compound; system; functional; remark; Ir-C distance in the transition state (breaking bond) [Å]; magnitude of the transition state's imaginary frequency (rigid slab) [cm-1]; net Bader charge on the adsorbate in the transition state [e]; zero-point correction to the forward barrier [eV]
reaction Ir(EtCp)(chd)* → Ir(chd)* + (EtCp)* on Ir(111) precovered with 5.6 CO per nm²; 1.61 nm² cell, chd: 1,3-cyclohexadiene; rev-vdW-DF2; "DFT didn't follow the whole path; the saddle is mainly another motion than the bond's breaking"; 2.24; 34; 0.40; -0.06